[r2SCAN+rVV10] SrAu2Se2 (space group I41/amd): effective mass of holes in the a–b plane = 0.43 m_0, m*h,∥c = 2.2 m_0
[r2SCAN+rVV10] K3Cu3Ta2Se8 (space group C2/c): formation energy per atom = -0.96 eV per atom
[DFT (r2SCAN)] BaMgPdGe2 (space group I-4m2, no. 119): 5p-projected electron count per Ba site in the occupied bands = 6.0, EF-referenced center of mass of the occupied Ba 5p partial DOS = -13.13 eV, 4d-projected electron count per Pd site in the occupied bands = 9.4, EF-referenced center of mass of the occupied Pd 4d partial DOS = -2.74 eV, 4s-projected electron count per Ge site in the occupied bands = 1.6, EF-referenced center of mass of the occupied Ge 4s partial DOS = -8.26 eV
[DFT (r2SCAN)] Ag7Au3Ga (space group P3m1, no. 156): elastic stiffness constant C11 = 142 GPa, elastic stiffness constant C12 = 83.1 GPa, elastic stiffness constant C13 = 79.2 GPa, elastic stiffness constant C33 = 148 GPa, elastic stiffness constant C44 = 22.9 GPa, elastic stiffness constant C14 = 12.2 GPa
[DFT (r2SCAN)] Sc3CoAl3Ge2 (space group P-62m, no. 189): reflectance trough wavelength = 550 nm, reflectance at the dip = 47 %
[DFT (r2SCAN)] Mn2Rh6B (space group Fm-3m, no. 225): relative change in magnetic moment per unit volumetric strain, (dM/M)/(dV/V) = 0.47, bulk modulus (K) = 215 GPa
[r2SCAN+rVV10 shifted to the HSE06 gap] C3H12BN (space group R3m, no. 160): absorption threshold for vertical transitions at α = 1 μm⁻¹ = 8.09 eV, calculated offset of the absorption onset above the band gap = 0.10 eV, absorption threshold for vertical transitions at α = 10 μm⁻¹ = 8.14 eV, α_direct at λ = 589 nm = 0.00 per μm, ideal solar conversion efficiency of a 0.5 micron thick PV cell without phonon-assisted absorption = 0.0 %
[DFT (r2SCAN)] La3Pt4Sn4 (space group Immm, no. 71): formation energy per atom = -0.99 eV per atom
[r2SCAN+U] MgMnAsO6 (space group P-31c, no. 163): Js = 0.26 T, spin polarization at the Fermi level = 100 %
[DFT (r2SCAN)] La4GeSiN (space group Cmcm, no. 63): total magnetic moment per atom = 0.05 Bohr magnetons per atom
[r2SCAN+U] BaLa2TiO5 (space group Immm, no. 71): relative change in magnetic moment per unit volumetric strain, (dM/M)/(dV/V) = 0.99, bulk modulus (K) = 126 GPa
[DFT (r2SCAN)] Ti4C2BiAs (space group P-6m2, no. 187): average net Bader charge per Ti atom = 1.54 e, average net Bader charge per C atom = -2.09 e, average net Bader charge per Bi atom = -0.79 e, average net Bader charge per As atom = -1.21 e